Simulation summary

ordered Hf0.4Zr0.6Se2 (space group R-3m, No. 166)
functional: PBE
density of states N(E) averaged over approximately EF ± 0.4 eV: 0.335 states/eV per atom